r2SCAN meta-GGA run on wurtzite-type AlN with zinc substituted on 8.33% and hafnium on 8.33% of the cation sites, (0001) film at +3% biaxial strain, one quasi-random Al40Zn4Hf4N48 cell (remark: the same calculation in HSE06 missed its lab check) finished: computed band gap (counting any defect levels) = 2.89 eV
transition-state theory on rev-vdW-DF2//r2SCAN+rVV10 run on amorphous Si3N4 with 4.3 NH2 and 4.3 NH per nm², reaction [C4H8O]* + Ru(PhEt)(Et-chd) → [C4H8O]Ru(PhEt)* + Et-chd (Ru(PhEt)(Et-chd) = (1-ethyl-1,4-cyclohexadiene)(ethylbenzene)ruthenium) at a full inhibitor layer of butanal (bound by butanal → C4H8O*; 0.9 per nm²), 1.16 nm² cell, gas at 10 Pa (remark: not checked against measurements; a spectator ligand has slipped on or left its metal; from a constrained structure, not a true saddle; its edge-sharing tetrahedra may be unusually reactive; one patch of a glass that a learned potential made; the constraint may raise the top; the slab has a lower form; with estimated vibrations) finished: log10 of the net rate per site in s⁻¹, ignoring competing reactions (150 °C) = -33.1, log10 of the net rate per site in s⁻¹, ignoring competing reactions (250 °C) = -26.7, log10 of the net rate per site in s⁻¹, ignoring competing reactions (350 °C) = -22.4
PBE0-D3(BJ)//ωB97X-D3(BJ) run on the gas-phase ion-pair formation e⁻ + PtOCl2 → PtCl2⁺ + O⁻ + e⁻ (remark: not checked against measurements; a ground state's spin is unsure) finished: thermochemical threshold energy at 0 K = 11.55 eV
r2SCAN meta-GGA run on S at the Σ9 (114)[1-10] symmetric tilt grain boundary in fcc Rh, most stable interstitial site, one solute atom per 1.23 nm² (remark: this method missed its lab check) finished: segregation energy from a substitutional site in bulk Rh (negative if bound) = -0.98 eV
DFT (PBEsol) run on TiO2 in its rutile form, (001) film strained 50% of the way to the lattice of RuO2, space group P42/mnm (remark: not checked against measurements) finished: strain energy relative to the stress-free cell = 13.4 meV per formula unit, mean in-plane stress (positive if tensile) = -5.2 GPa, imposed biaxial strain (positive if tensile) = -1.38 %
PBEsol (partly with r2SCAN force constants) + T-matrix and Boltzmann transport run on 3C-SiC (F-43m), Pd on Si's site, charge +2, no free-carrier scattering, 1e20 defects/cm³ (remark: the same calculation in r2SCAN missed its lab check on dopants that give free carriers; the defect's scattering is probably a little low; from a small supercell, whose images affect the defect strongly) finished: mean phonon-defect scattering rate from the force-constant change alone (2 THz) = 0.15 ns⁻¹, mean phonon-defect scattering rate from the force-constant change alone (3 THz) = 0.82 ns⁻¹, mean phonon-defect scattering rate from the force-constant change alone (4 THz) = 2.9 ns⁻¹, mean phonon-defect scattering rate from the force-constant change alone (6 THz) = 32 ns⁻¹, mean phonon-defect scattering rate from the force-constant change alone (8 THz) = 130 ns⁻¹, mean phonon-defect scattering rate from the force-constant change alone (12 THz) = 70 ns⁻¹
r2SCAN meta-GGA run on amorphous phase of In-Ga-Zn-O with 1:4:1 cation stoichiometry, Ga atom (bonded to 6 O; 2.80 Å from the defect) at interstitial H (charge -1; as a hydroxyl; nearest metals Ga at 2.4 Å, Ga at 2.4 Å, Ga at 2.4 Å, Ga at 2.5 Å and Ga at 2.8 Å) (remark: not checked against measurements; a learned potential made the glass; it may ionize in a larger cell; metals trap two of the electrons, and in HSE06 such forms are almost never as stable as charge +1; without the cell's charged background, about 0.2 eV higher per unit of positive charge; with the core hole its sign may differ) finished: initial-state Ga 1s binding-energy shift (relative to its element's mean in the defect-free film) = -0.09 eV, initial-state Ga 1s binding-energy shift (relative to the same atom without the defect) = -0.21 eV
DFT (PBEsol) run on ZrO2 in the polar orthorhombic Pca2_1 structure with La replacing 6.25% and Ge replacing 3.12% of the cations, charge-balanced by vacancies on 1.56% of the O sites, stress-free, one quasi-random Zr29La2GeO63 cell (remark: not checked against measurements; uncertain, as one strain is very soft) finished: Hill bulk modulus = 196 GPa, Hill shear modulus = 79 GPa
ωB97M-V/C-PCM//B3LYP-D4 with no outer waters run on the aqueous equilibrium [Sn(H2O)5]²⁺ + F⁻ ⇌ [SnF(H2O)3]⁺ + 2 H2O (remark: the same calculation in ωB97M-V/SMD missed its lab check) finished: log10 of the binding constant at 25 °C = 25.3
scalar-relativistic r2SCAN run on neutral Be atom interacting with a neutral Ni atom in vacuum, lowest electronic state found finished: energy of the next electron configuration found above the lowest (0.35 Å apart) = 0.03 eV, energy of the next electron configuration found above the lowest (0.4 Å apart) = 0.05 eV, energy of the next electron configuration found above the lowest (0.45 Å apart) = 0.06 eV, energy of the next electron configuration found above the lowest (0.5 Å apart) = 0.08 eV, energy of the next electron configuration found above the lowest (0.6 Å apart) = 0.08 eV, energy of the next electron configuration found above the lowest (0.7 Å apart) = 0.27 eV
ωB97M-V/SMD//B3LYP-D4 run on first transition state encountered when liquid water cleaves the Ge-O bond of GeCl(OH)2-OGeH3 (a cluster representing GeO2), 3 further explicit waters, in pure water, associative path; at this point: Ge-O forms finished: Ge-O Wiberg bond order (bond to the leaving group) = 0.74, intrinsic atomic orbital charge on the central Ge = 1.59 e, intrinsic atomic orbital charge on the leaving O = -0.91 e, Ge-O Wiberg bond order (forming bond) = 0.18
HSE06-D3(BJ) run on amorphous SiO2 surface with 4.1 OH groups per nm², band of the symmetric Si-O stretch of OH bonded to Si (mixed with the Si-O stretch of OH bonded to Si; motion of the slab's own bonds; one mode per cell), 1.5 nm² cell (remark: one small patch, and a learned potential made the glass) finished: mean length of the stretching bonds = 1.619 Å
HSE06 on r2SCAN geometries run on gallium zinc oxide (amorphous, 1 Ga per 1 Zn), O atom (neighbours Ga at 1.90 Å (which has 4 O), Ga at 1.93 Å (4 O), Zn at 1.99 Å (3 O), Zn at 2.20 Å (4 O); 2.45 Å from the defect) at an O vacancy holding two H (charge +1; as two H on metals; the missing O was bonded to 2 Ga and 1 Zn; nearest metals Ga at 2.0 Å, Zn at 2.0 Å, Ga at 2.4 Å, Zn at 3.1 Å and Ga at 3.2 Å) (remark: a learned potential made the glass; the structure isn't a minimum in HSE06; this form is never the stable one in HSE06) finished: isotropic ¹⁷O hyperfine coupling = -44.8 MHz, principal ¹⁷O hyperfine value (smallest in size) = -36.2 MHz, principal ¹⁷O hyperfine value (middle in size) = -36.3 MHz, principal ¹⁷O hyperfine value (largest in size) = -61.8 MHz
r2SCAN ΔSCF on r2SCAN+rVV10 geometries run on bare rutile-phase SnO2 (110) substrate, surface O atom (bonded to 2 Sn, and to Mo of the adsorbate; 0.1 Å below the adsorbate-free surface's top heavy atom) beside the adsorbed product of the step MoO2Cl2 → MoO2Cl* + Cl*, coverage 0.78 per nm² (remark: its lab check passed, but had no case like this; the product may have lower forms) finished: core-level O 1s binding energy (from the vacuum level of the adsorbate-free surface, calibrated to one measured line) = 537.24 eV, core-level O 1s binding-energy shift (relative to the substrate's own line) = 0.30 eV, initial-state part of the O 1s shift (relative to the substrate's own line) = 0.44 eV, final-state (screening) part of the O 1s shift (relative to the substrate's own line) = -0.14 eV
harmonic transition-state theory on RPBE//rev-vdW-DF2 run on Cl loss from SiCl3OCH(CH2N(CH3)2)(CH3)* to give SiCl2OCH(CH2N(CH3)2)(CH3)* + Cl* on the Ni/Si-terminated (111) facet of NiSi (remark: it probably has a faster way to split) finished: log10 of the backward rate constant in s⁻¹ (300 °C, per site at unit coverages) = -5.6, log10 of the reaction probability per collision from the gas (300 °C) = -19.2
ωB97M-V//ωB97X-D3(BJ) run on anion dissociation (GeH2⁻ → GeH⁻ + H, gas phase) (remark: not checked against measurements) finished: dissociation energy at 0 K = 2.85 eV
RPBE-D3//r2SCAN+rVV10 run on AlMe2Cl adsorbed on Si0.5Ge0.5(100)-(2×1), with one Cl on each dimer atom, coverage 0.82 per nm², intact (remark: not checked against measurements; one random arrangement of the alloy; counts from the monomer, though the vapour can be largely dimers; at best metastable, as a reacted form is lower in r2SCAN+rVV10) finished: adsorption energy (negative if bound) = -0.30 eV
HSE06 hybrid DFT run on 2H-WS2, Nb-for-W substitution (remark: this method missed its lab check) finished: highest stable charge = 0.00 e, lowest stable charge = -1 e
rev-vdW-DF2 run on bare Cu(111), ordered monolayer of the thiol C4H10S (R-SH → RS* + ½ H2, R = butyl), 5.21 molecules per nm², 2 per cell (remark: not checked against measurements; without the metal adatoms that real thiolates bind) finished: reaction energy per molecule (from the uncoated surface and the gas, negative if favourable) = -1.36 eV, reaction energy per area (from the uncoated surface and the gas, negative if favourable) = -7.1 eV/nm²
DFT (PBEsol) run on clean Si(001)-2×1, band of the Ge-Si stretch of SiH2 bonded to C and Ge (one mode per cell) at the reacting site after the step SiH3CH3(g) → SiH2CH3* + H* (at neighbouring atoms of two dimers in one row (bare Ge and bare Ge)), 2.4 nm² cell (remark: the product may have lower forms) finished: mean length of the stretching bonds = 2.378 Å
r2SCAN-D4//ωB97X-D3(BJ) run on gaseous GeF2Br, name: bromodifluorogermyl radical (remark: not checked against measurements) finished: vertical ionization energy = 10.35 eV, adiabatic ionization energy = 9.28 eV, vertical electron affinity = 2.83 eV, adiabatic electron affinity = 3.67 eV, anion vertical detachment energy = 4.18 eV
DFT (PBEsol) run on Hf0.5Zr0.5O2:Ti (Pca2₁, Ti on 6.25% of cation sites), (001) film at -1% biaxial strain, one quasi-random Hf15Zr15Ti2O64 cell, single domain, axis 1 the long one and 3 along the polarization as counted from fluorite (remark: not checked against measurements) finished: piezoelectric constant e33 = -1.20 C/m², piezoelectric constant e31 = -1.53 C/m², piezoelectric constant e32 = -1.77 C/m², piezoelectric constant e15 = -0.24 C/m², piezoelectric constant e24 = 0.85 C/m²
DD-r2SCAN run on monoclinic ZrO2 (P2_1/c, #14), Ti-for-Zr substitution, in its lowest form at each charge (remark: the supercell may bias an open shell's anisotropy; not checked against measurements) finished: slope of the formation energy with tensile biaxial strain in the (001) plane (charge -1, Fermi level at the valence band top) = 17 meV/%, slope of the formation energy with tensile strain under uniaxial stress along [100] (charge -1, Fermi level at the valence band top) = -35 meV/%
r2SCAN meta-GGA run on amorphous phase of In-Ga-Zn-O with 2:3:1 cation stoichiometry, Ga atom (bonded to 4 O and 1 H; to 4 O without the defect; 1.83 Å from the defect) at interstitial H (charge -1; as H on metal; nearest metals In at 1.8 Å, Ga at 1.8 Å, Zn at 2.8 Å, Ga at 3.0 Å and In at 3.1 Å) (remark: not checked against measurements; a learned potential made the glass; usually not the lowest form at this charge; without the cell's charged background, about 0.2 eV higher per unit of positive charge; with the core hole its sign may differ) finished: initial-state Ga 1s binding-energy shift (relative to its element's mean in the defect-free film) = -0.13 eV, initial-state Ga 1s binding-energy shift (relative to the same atom without the defect) = -0.11 eV
r2SCAN+rVV10 run on amorphous Nb2O5 network, reaction Nb-O + H2O → Nb-OH + H-O of one molecule with one Nb-O bond, at one 1.91 Å bond picked as typical, with the attacked Nb bonded to 5 O, and the leaving O to 2 Nb at an angle of 151° to the bond, at the transition state (remark: a learned potential made the glass; other bonds change too; the attacked bond doesn't fully break) finished: imaginary wavenumber with the rest of the glass held still = 438 cm-1, distance from the attacked Nb to the leaving O = 2.17 Å, distance from the attacked Nb to the molecule's O = 2.17 Å, distance from the molecule's O to the transferred H = 1.17 Å, distance from the leaving O to the transferred H = 1.23 Å
ωB97M-V//ωB97X-D3(BJ) run on gaseous Sn(OAc), name: (acetato)tin (remark: not checked against measurements) finished: vertical ionization energy = 6.69 eV, adiabatic ionization energy = 6.55 eV, vertical electron affinity = 0.40 eV, adiabatic electron affinity (the anion is rearranged) = 0.76 eV, anion vertical detachment energy (the anion is rearranged) = 1.37 eV
DFT (PBEsol) run on F at the Σ5 (001) twist grain boundary in bcc Mo, one solute atom per 0.99 nm² (remark: only its sign in r2SCAN was checked against measurements) finished: Rice-Wang change in the work of separation per solute atom (negative if embrittling) (solute at its most stable site on either fracture surface) = -3.30 eV
r2SCAN on r2SCAN+rVV10 geometries run on hydroxyl-covered wurtzite-type ZnO(0001) bearing 5.6 bridge-bonded OH groups per square nanometer, C atom (in C2H6In; bonded to 3 H and In; one of 2 alike) of the adsorbed product of the step O-H* + InMe3 → O-InMe2* + CH4, coverage 0.92 per nm² (remark: the slab has an unscreened polarization field; the product may have lower forms) finished: Bader charge of C (ground state) = -0.35 e, Bader charge of C (with the core hole, counting its charge) = -1.17 e, adsorbate's gain of Bader electrons with the core hole (which overstates the charge transfer) = 0.16
r2SCAN meta-GGA run on P1 Sn1 Sr1 (P4/nmm, #129), r2SCAN structure (remark: without dispersion, so weakly bound layers or chains may lie too far apart) finished: ballistic conductance per area (across the (001) plane) = 0.143 ×10¹⁵ S/m², ballistic conductance per area (across the (100) plane) = 0.351 ×10¹⁵ S/m², ballistic conductance per area (across the (110) plane) = 0.328 ×10¹⁵ S/m², ballistic conductance per area (across the (101) plane) = 0.321 ×10¹⁵ S/m², ballistic conductance per area (across the (111) plane) = 0.315 ×10¹⁵ S/m²
transition-state theory on ωB97M-V//PBE0-D3(BJ) run on gas-phase reaction TiHBr3 → TiBr2 + HBr (remark: not checked against measurements; the functionals disagree widely; spin-contaminated; the products need a change of spin) finished: log10 of the high-pressure rate constant in s⁻¹ (200 °C) = -6.5, log10 of the high-pressure rate constant in s⁻¹ (300 °C) = -2.8, log10 of the high-pressure rate constant in s⁻¹ (400 °C) = -0.3
PBE0-D3(BJ)//ωB97X-D3(BJ) run on gas-phase SiH3CH2CH2⁺ production via e⁻ + (CH2SiH3)2 → SiH3CH2CH2⁺ + SiH3 + 2e⁻, parent molecule: 1,4-disilabutane (remark: not checked against measurements) finished: thermochemical threshold energy at 0 K = 10.45 eV
RPBE run on magnesium at the coincidence-lattice interface of copper (111) with the nitrogen-terminated (0001) face of WC-type TaN, one solute atom per 0.66 nm², matched at 4:3 surface cells, rotated by 30°, TaN strained by -0.6% and -0.6% (remark: not checked against measurements; an idealized interface, with no sites tried inside the TaN) finished: segregation energy from a substitutional site in bulk Cu (negative if bound) (most stable site) = -1.13 eV